HCOOH adsorbed on a Ru(0001) slab already carrying 1.9 chd per nm², 1.59 nm² cell, chd: 1,3-cyclohexadiene by RPBE//rev-vdW-DF2 (remark: the same calculation in rev-vdW-DF2 missed its lab check on clean surfaces) -> chemisorption or physisorption energy (negative if bound) 0.08 eV
a-GaZnO (Ga:Zn = 5:1), Ga atom (bonded to 4 O; 3.85 Å from the defect) at an O vacancy (charge +2; the missing O was bonded to 3 Ga; nearest metals Ga at 1.7 Å, Ga at 2.4 Å, Ga at 2.7 Å, Ga at 2.9 Å and Ga at 3.2 Å) by DFT-r2SCAN (remark: not checked against measurements; a learned potential made the glass; without the cell's charged background, about 0.2 eV higher per unit of positive charge; with the core hole its sign may differ) -> initial-state Ga 1s binding energy relative to the average for gallium in the defect-free film 0.77 eV, initial-state Ga 1s core-level binding energy shift relative to the same atom in the defect-free structure 0.96 eV
W [Pm-3n], Ni migration by the vacancy mechanism, on W's site, paired with a vacancy of W by optB86b-vdW on r2SCAN geometries (remark: the same calculation in r2SCAN missed its lab check on differences between solutes) -> diffusion activation energy at the equilibrium vacancy concentration 6.28 eV, diffusion activation energy at constant vacancy concentration 2.67 eV
CH₃C(O)₂CHC(CH₃)O* → acac* + O* on the Pt(111) surface, acac: acetylacetonate by harmonic transition-state theory on rev-vdW-DF2 (remark: this method missed its lab check on barriers) -> 200 °C forward rate constant, log10(k/s⁻¹) 6.1, 300 °C forward rate constant, log10(k/s⁻¹) 7.4, 400 °C forward rate constant, log10(k/s⁻¹) 8.3, lg(k_rev/s⁻¹) at 300 °C, site-normalised, unit coverages 4.8
one B atom on free-standing monolayer 1H-MoS₂ lacking two S atoms, one from each face and as near each other as possible, where it lands by HSE06-D3(BJ) on r2SCAN+rVV10 geometries -> M_tot (spin) 1 Bohr magnetons, calculated zone-center energy gap in a periodic sheet of 79 atoms 0.85 eV
amorphous-phase InGaZnO₄, O atom (bonded to 1 In, 1 Ga and 1 Zn; 3.28 Å from the defect) at interstitial H (charge -1; as a hydroxyl; nearest metals Ga at 2.6 Å, Ga at 2.7 Å, In at 2.9 Å, Ga at 3.0 Å and Ga at 3.4 Å) by HSE06 on r2SCAN geometries (remark: such values missed their lab check; a learned potential made the glass; metals trap two of the electrons, and in HSE06 such forms are almost never as stable as charge +1; includes a lasting rearrangement of the glass) -> ¹⁷O quadrupolar coupling constant C_Q 5.71 MHz
monoclinic HfO2 [P21/c], Sn on Hf's site next to interstitial Cu, charge +1, atom: Sn with 7 O at 2.05 to 2.54 Å and 1 Cu at 2.54 Å, part of the defect by DFT-r2SCAN -> ground-state q_Bader(Sn) 2.52 e
C-type Y₂O₃, Si atom occupying an Y lattice site neighboring a vacant O site (Si_{Y}–Va_{O}), charge +1, on the Y site with 6 O at 2.25 to 2.33 Å, atom: Si with 3 O at 1.73 to 1.74 Å, part of the defect by r2SCAN ΔSCF (remark: such values missed their lab check; the frozen core may make Si's shifts 10 to 20% too large) -> Si 2p core-level shift with respect to Si_Y in the +1 charge state -1.52 eV, initial-state component of the Si 2p XPS chemical shift, referenced to silicon substituting for yttrium in the +1 charge state -0.57 eV, final-state relaxation contribution to the Si 2p BE shift (reference: Si on the Y sublattice at charge +1) -0.95 eV
gas-phase complex formed between In(CH₃)₃ and CH₃CH(CH₃)OH before protolysis releases CH₄ and leaves In(CH₃CH(CH₃)O)(CH₃)₂, singlet by PBE0-D3(BJ)//ωB97X-D3(BJ) (remark: not checked against measurements) -> ΔH(298 K) relative to separated reactants -47.5 kJ mol⁻¹
the reaction CHCCHC* → 2 CHC* on Ni/Si-terminated NiSi(010) (axes b < a < c) by harmonic transition-state theory on RPBE//rev-vdW-DF2 (remark: the surface itself rearranges) -> 200 °C forward rate constant, log10(k/s⁻¹) 0.4, 300 °C forward rate constant, log10(k/s⁻¹) 2.7, 400 °C forward rate constant, log10(k/s⁻¹) 4.4, lg(k_rev/s⁻¹) at 300 °C, site-normalised, unit coverages 5.3
clean Au(111), ordered monolayer of the alkyne C8H6 (R-C≡CH → RCC* + ½ H2, R = phenyl), 3.43 molecules per nm², 1 per cell by r2SCAN+rVV10 on rev-vdW-DF2 geometries (remark: this kind of calculation missed its lab check; such changes were mostly too negative; without the herringbone reconstruction) -> Φ_coated − Φ_uncoated -1.81 eV
amorphous In-Ga-Zn oxide (In:Ga:Zn = 2:1:3), O atom (bonded to 1 In and 3 Zn; 2.95 Å from the defect) at an O vacancy holding two H (charge 0; as two H on metals; the missing O was bonded to 4 In; nearest metals In at 2.2 Å, In at 2.3 Å, In at 2.4 Å, In at 2.8 Å and Zn at 3.0 Å) by DFT-r2SCAN (remark: not checked against measurements; a learned potential made the glass; with the core hole its sign may differ) -> initial-state O 1s binding energy relative to the average for oxygen in the defect-free film 0.04 eV, initial-state O 1s core-level binding energy shift relative to the same atom in the defect-free structure 0.09 eV
clean Rh(111), Cl atom (bonded to W, and to Rh of the surface; one of 2 alike) of intact adsorbed WCl5, coverage 1.01 per nm² by r2SCAN ΔSCF on r2SCAN+rVV10 geometries (remark: not checked against measurements; includes a rearrangement of the slab; may be in another magnetic state; at best metastable, as a reacted form is lower) -> Cl 2p3/2 BE shift (after adding the work function of the surface without adsorbates, reference: Cl attached to H in HCl vapor) -3.85 eV, Cl 2p3/2 BE shift, initial-state part (adsorbate-free surface WF added, reference: Cl bonded to H in gas-phase HCl) 0.87 eV, electronic relaxation part of the work-function-corrected chlorine 2p3/2 XPS shift vs. Cl attached to H in HCl vapour (Φ of the adsorbate-free surface added) -4.72 eV
H-covered Si0.25Ge0.75(001)-2×1, strained to the lattice of Si (−3.0%), reaction H* + H* → H2(g) (recombinative desorption) at neighbouring atoms of two dimers in one row (Si-H and Si-H), 2.36 nm² cell by rev-vdW-DF2//r2SCAN+rVV10 (remark: r2SCAN+rVV10 missed its lab check on barriers; its electronic state is in doubt; one random arrangement of the alloy) -> energy barrier 2.12 eV, reverse barrier height measured from the adsorbed product state -0.08 eV
θ-Al₂O₃ [C2/m], vacant O site (Va_{O}), on the O site with 3 Al neighbours at a mean 1.83 Å, net spin 1 μB at charge +1 and 0 μB at charge 0, in a metastable form at charge 0 by HISS (remark: one charge is never the lowest (negative U); such values missed their lab check) -> Franck–Condon shift dFC in charge state +1, from the geometry of charge state 0 1.73 eV, SHR in charge state +1, from the geometry of charge state 0 32, effective mode energy in charge state +1, one-dimensional +1/0 configuration coordinate 48 meV, Franck–Condon shift dFC in charge state 0, from the geometry of charge state +1 1.64 eV, SHR in charge state 0, from the geometry of charge state +1 29, effective mode energy in charge state 0, one-dimensional +1/0 configuration coordinate 49 meV
Al-doped layered hexagonal Zn₀.₆₇Mg₀.₃₃O with charge-compensating cation vacancies (Al on 8.33%, vacancies on 4.17% of cation sites), layers held flat, stress-free, one quasi-random Zn26Mg16Al4O48 cell by HSE06 on r2SCAN+rVV10 geometries (remark: not checked against measurements) -> E − Ewz 25.7 meV per formula unit
GaN(0001), with OH on three in four of the top Ga atoms and H2O on the rest, recoil ejection of H2O from the surface, kick along the outward normal to the group H2O as a whole, which has 1 O-Ga bond to the surface and whose O lies 0.52 Å below the highest atom, 1.05 nm² cell at 0 K by DFT-r2SCAN -> interatomic distance in the O–Ga bond to the surface before momentum transfer 1.95 angstrom, group-internal mean O–H bond length, pre-kick 1.01 angstrom, total Bader charge of the group before recoil 0.06 e, Bader effective charge of the struck oxygen atom before momentum transfer -1.37 e, pre-recoil average Bader net charge of the gallium atoms bonded to it 1.67 e
Si–Si bond scission in Si(OH)₃-Si(OH)₃ (Si cluster model) by aqueous OH⁻, 3 further explicit waters, etchant at 1 mol/L, associative path by ωB97M-V/SMD//B3LYP-D4 (remark: this method missed its lab check; B3LYP-D4 and ωB97M-V disagree, so the saddle may be misplaced) -> largest free energy barrier at 25 °C measured from the reactants or any preceding minimum 47.2 kJ mol⁻¹, per-bond log10 TST rate (rate in s⁻¹) for 1 M etchant at T = 25 °C 4.5, per-bond log_10(k_TST/L mol⁻¹ s⁻¹) at 25 °C in the dilute limit 8.0
amorphous In-Ga-Zn oxide (In:Ga:Zn = 1:4:1), O atom (bonded to 2 In, 1 Ga and 1 Zn; to 1 In, 1 Ga and 1 Zn without the defect; 3.81 Å from the defect) at an O vacancy holding one H (charge -1; as H on metal; the missing O was bonded to 1 In, 1 Ga and 1 Zn; nearest metals Zn at 2.2 Å, Ga at 2.2 Å, In at 2.5 Å, Ga at 2.8 Å and Zn at 3.1 Å) by LAK on r2SCAN geometries (remark: such values missed their lab check; a learned potential made the glass; it may ionize in a larger cell; metals trap two of the electrons, and in HSE06 such forms are almost never as stable as charge +1) -> ¹⁷O quadrupolar coupling constant C_Q -4.00 MHz
amorphous oxide with a metal composition of In:Ga:Zn = 4:1:1, O atom (bonded to 2 In, 1 Ga and 1 Zn; 2.77 Å from the defect) at an O vacancy with one H 4.2 Å away (charge -1; as H on metal; the missing O was bonded to 1 In and 2 Ga; the metals nearest to the vacant site are Zn at 1.7 Å, In at 1.8 Å, In at 2.3 Å, In at 2.4 Å and Ga at 3.5 Å) by DFT-r2SCAN (remark: not checked against measurements; a learned potential made the glass; metals trap two of the electrons, and in HSE06 such forms are almost never as stable as charge +1; without the cell's charged background, about 0.2 eV higher per unit of positive charge; with the core hole its sign may differ) -> initial-state O 1s binding energy relative to the average for oxygen in the defect-free film 0.04 eV, initial-state O 1s core-level binding energy shift relative to the same atom in the defect-free structure 0.15 eV
thermal ALD of nickel on a Ni(111) surface from Ni(iPr-dad)2 (iPr-dad = 1,4-diisopropyl-1,4-diazabutadiene) followed by NH₃ and then H₂, doses: 10 Pa for 2 s then 100 Pa for 10 s then 100 Pa for 10 s, with 5 s purges, iPr-dad: 1,4-diisopropyl-1,4-diazabutadiene by a mean-field microkinetic model on r2SCAN+rVV10//rev-vdW-DF2 (worse than guessing on published processes) (remark: this model missed its lab check; the model has no sink for the precursor's carbon, so any that stays limits growth; no sign that the precursor is stable) -> maximum ALD window temperature in a 50–400 °C scan 400 °C
N on O's site near the interface of amorphous Al2O3 on amorphous In3GaZn2O8, 2.4 Å into the amorphous In3GaZn2O8 from interface 1, at a site bonded to 2 Ga + 1 Zn by TASK (remark: one site in one model; shallow levels aren't counted; includes a wider rearrangement of the stack; a more oxidized form may be more stable; its depth differs with its charge) -> most stable defect charge state with the Fermi energy at the amorphous In₃GaZn₂O₈ valence-band edge 5 e, q at EF = E_CBM of amorphous In₃GaZn₂O₈ -1 e
the gas-phase reaction NiF2 + SiH4 → NiHF + SiH3F by transition-state theory on CCSD(T)//PBE0-D3(BJ) (remark: not checked against measurements; the program warned about an electronic state; oxidative addition wasn't searched) -> log10(k_obs/s⁻¹) under pseudo-first-order conditions, 100 Pa co-reactant, 200 °C 2.9, log10(k_obs/s⁻¹) under pseudo-first-order conditions, 100 Pa co-reactant, 300 °C 3.0, log10(k_obs/s⁻¹) under pseudo-first-order conditions, 100 Pa co-reactant, 400 °C 3.2
aqueous cleavage of the Si-O bond of Si-OH at a corner of the cube Si8O12, whose other corners bear H (a cluster model of SiO2) by water (helped by H3PO4), 3 further explicit waters, etchant at 1 mol/L, an alternative to the lowest path found, associative path by ωB97M-V/C-PCM//B3LYP-D4 (remark: this method missed its lab check) -> largest free energy barrier at 25 °C measured from the reactants or any preceding minimum 87.6 kJ mol⁻¹
reaction Ir(EtCp)(cod)* + O* → Ir(cyclo[CCH2CH2CHCHCH2CH2CH])(EtCp)* + OH* on Ir(211), cod: 1,5-cyclooctadiene by optB88-vdW//rev-vdW-DF2 (remark: this method puts whole depositions too far uphill; an adsorbate's ring lies on the surface, and has nearly left its metal) -> surface reaction energy ΔE, each adsorbate in its own cell -1.12 eV
amorphous oxide with a metal composition of In:Ga:Zn = 4:2:3, Zn atom (bonded to 4 O; to 5 O without the defect; 2.10 Å from the defect) at an O vacancy (charge 0; the missing O was bonded to 1 In, 1 Ga and 2 Zn; nearest metals Ga at 1.5 Å, Zn at 1.7 Å, Zn at 2.1 Å, In at 2.4 Å and Zn at 3.4 Å) by DFT-r2SCAN (remark: such values missed their lab check; a learned potential made the glass) -> C_Q(⁶⁷Zn) -21.2 MHz, quadrupole asymmetry parameter η 0.85
a single Zn adatom on monolayer MoSe2, unreacted with the surface by DFT-PBEsol (remark: the same calculation in r2SCAN+rVV10 missed its lab check) -> energy gain on adsorption of an isolated atom, E(slab) + E(free atom) − E(adatom/slab) 0.17 eV
rutile SnO₂, Os atom occupying a Sn lattice site (Os_{Sn}), net spin 0 μB at charge +2 and 1 μB at charge +1, in a metastable form at charge +1 by HISS + one-dimensional multiphonon theory with HSE06 coupling (remark: a lower electronic state was found; other routes probably dominate; such values missed their lab check badly, and real capture can be far faster) -> hole capture cross-section σp at room temperature via direct multiphonon emission, defect charge q = +1 before capture 5.1e-24 cm²
CoAl [Pm3̄m], in shear on (110) along [1-11], other stresses relaxed by DFT-r2SCAN (remark: run without spin, though a magnetic state lies lower at the highest stress) -> strain normal to the shear plane at 21% shear strain 3.0 %, strain normal to the shear plane at 24.5% shear strain 3.7 %, strain normal to the shear plane at 28% shear strain 4.2 %, strain normal to the shear plane at 31.5% shear strain 4.7 %
reaction Ti(N(CH3)2)2Cl2* → Ti(N(CH3)2)2Cl* + Cl* on Si-terminated C54-TiSi2(111) precovered with 17.6 Ti per nm², 1.36 nm² cell by optB88-vdW//rev-vdW-DF2 (remark: the same calculation in rev-vdW-DF2 missed its lab check on clean surfaces' barriers; the program warned about an electronic state; an adsorbed state may be short-lived; it may split as it lands) -> activation energy (Ea) relative to the adsorbed reactant state 0.21 eV
4H-SiC, N interstitial (Nᵢ), 4H polytype, neutral, 1 unpaired electron by r2SCAN + T-matrix (remark: not checked against measurements; leaves out scattering by the defect's spin or reorientation) -> ν_res, lowest resonant scattering frequency of phonons, sharp or broad, from phase shifts 6.6 THz
a single N adatom on monolayer 1T-ZrS2 by HSE06+D3(BJ)//r2SCAN+rVV10 (remark: not checked against measurements; the adatom is metastable, as it's lower once it enters or rearranges the surface) -> adatom adsorption energy E_ads (gas-phase atom as zero, negative if bound) -1.839 eV